Computed values

Compound & Case & Functional & Shortest Ru–Ru bond [angstrom] & max. Ru-Ru bond distance [angstrom] & Shortest surface–adsorbate Ru–C distance [angstrom] & Distance from Ru to its farthest bonded C neighbour in the adsorbate [angstrom] \\
\hline
bare (0001)-oriented ruthenium surface & surface Ru atom (bonded to 9 Ru, and to 2 C of the adsorbate; 0.1 Å above the adsorbate-free surface's top heavy atom) beside intact adsorbed acetylacetone (enol), coverage 0.99 × 10¹⁴ cm⁻² & r²SCAN+rVV10 & 2.64 & 2.80 & 2.18 & 2.26 \\